First-principles data

NbW2C3 [P-6m2], P3m1 ordering, 33% unlike pairs by rSCAN (remark: doubtful: it includes the strain energy of another functional's geometry) => total energy with respect to the P3m1 configuration with 17% unlike-atom pairs -458.8 meV/atom
GaAlN2 [P3m1], P3m1 ordering, 50% unlike pairs by PET-OMat-S (machine-learned potential) => total energy with respect to the P3m1 configuration with 17% unlike-atom pairs 1.064 meV/atom